Calculated properties

formula  space group  system  method  remark  result
Mg2SSe4Zn3  No. 160  -  LDA  doubtful: it includes the strain energy of another functional's geometry  formation energy -0.9 eV per atom
zinc-blende cadmium(II) sulfide  No. 216  uniaxially strained by +2% along [001], zero transverse strain  LDA  -  strain energy per atom 2.374 meV per atom; uniaxial normal stress (compression negative) 1.539 GPa
Al2Ir6Zn3Zr  No. 71  (100) plane strained biaxially by +1.5%, remaining dimensions unchanged  r2SCAN  -  softest optical mode frequency at q = 0 (negative if unstable) 85.51 cm-1
As3Au6SeTe2  No. 8  -  PBEsol  doubtful  crystallographic density Dx 11.50 g cm⁻³; unit-cell parameter a 7.154 Å; cell parameter along the b axis 11.47 Å; β (conventional cell) 111.7 deg
Cd4HgSeTe4  No. 82  uniaxially strained by +2.4% along [110], zero transverse strain  Stillinger-Weber (force field)  -  strain energy per atom 4.070 meV per atom; uniaxial normal stress (compression negative) 1.641 GPa
Al3As2InP2  No. 35  -  TASK  -  calculated bandgap 2.2 eV
Cl4Cs2O2Os  No. 12  -  PBEsol  doubtful  electron effective mass m* 5.62 m_0
GaPtV6  No. 200  -  PET-OMat-S (machine-learned potential)  without LO-TO splitting  highest optical phonon frequency at Γ 299 cm-1
AlGaZr  No. 129  -  PBEsol  without LO-TO splitting  highest optical phonon frequency at Γ 324 cm-1
CRuZr  No. 189  -  PET-OMAD-S (machine-learned potential)  -  Voigt–Reuss–Hill shear modulus 145.9 GPa; Young's modulus E in the Hill approximation 367.5 GPa; second-order elastic constant C11 442.2 GPa; second-order elastic constant C12 143.5 GPa; second-order elastic constant C13 175.8 GPa; second-order elastic constant C33 412.4 GPa
AlCuPt2  No. 65  -  PET-MAD-S 1.6 (machine-learned potential)  -  bulk elastic modulus 186 GPa
Mg2SnSiN4  I-42m  at 4 GPa  PBEsol  -  static relative permittivity 9
BaIn3Mg  No. 119  -0.5% (001) biaxial strain  HSE06  -  average volume per atom 29 Å³ per atom
PtS2SeSn  No. 12  -1.5% (010) biaxial strain  rVV10  -  strain energy per atom 1.827 meV per atom; direction-averaged in-plane stress σip (positive for tension) -0.805 GPa
CuPt2Rh  No. 47  -  PBEsol  -  calculated bandgap 0.0 eV
AsCdNa  No. 187  -  LDA  -  DOS within ~0.2 eV of EF 0.087 states/eV per atom; Voigt–Reuss–Hill shear modulus 8.26 GPa; Young's modulus E in the Hill approximation 23.02 GPa; second-order elastic constant C11 103.8 GPa; second-order elastic constant C12 66.55 GPa; second-order elastic constant C13 4.82 GPa
AgBr6Fr2Lu  No. 225  -  r²SCAN+SOC  -  formation energy -1.9 eV per atom
Hf2Se6Sn  No. 164  -  rVV10  -  formation energy -0.9 eV per atom
MgRuGa  Pmmm  +2.4% biaxial strain in the (100) plane  HISS  -  softest optical mode frequency at q = 0 (negative if unstable) 146.8 cm-1
Ti2Pt2Ni2InAl  P-4m2  +0.5% uniaxial strain along [001]  SevenNet-0 (machine-learned potential)  without LO-TO splitting  highest optical phonon frequency at Γ 285 cm-1
BaRaTe6  No. 81  -  PBEsol+SOC  -  formation energy -0.9 eV per atom
Sc4SnO8  C2/m  -  B3LYP  -  calculated bandgap 5.5 eV
AuBiOSe  No. 129  keeping the AgBiOSe lattice  LDA  -  softest optical mode frequency at q = 0 (negative if unstable) -78.72 cm-1
CSi5Y8  No. 82  (001) plane strained biaxially by +2.4%, remaining dimensions unchanged  HSE06  -  calculated bandgap 0.0 eV
Mo5VW2  No. 139  -  PET-OMat-S (machine-learned potential)  -  formation energy -0.1 eV per atom
Sc2HfZn  P4/mmm  -  r²SCAN+rVV10  -  DOS within ~0.2 eV of EF 0.909 states/eV per atom; average Fermi velocity 2.469 10⁵ m/s
N6Nb3Ta2Ti  No. 156  -  PBEsol  -  calculated bandgap 0.0 eV
AgAsLiNa  No. 216  -  r2SCAN  -  calculated bandgap 0.0 eV
CdMg3SeTe3  No. 38  -  PBEsol  -  formation energy -0.8 eV per atom
Mg4RbSb3  No. 123  8 GPa  LC-ωPBE+SOC  -  calculated lowest direct bandgap 4.622 eV
TiTa2Ir  P42/mmc  -  PBEsol  without LO-TO splitting  highest optical phonon frequency at Γ 336 cm-1
BaCa2O6Se  No. 148  -  PBEsol  -  average high-frequency dielectric constant 3.897; static refractive index n(0) averaged over directions 1.974; optical anisotropy Δn (ne − no) -0.016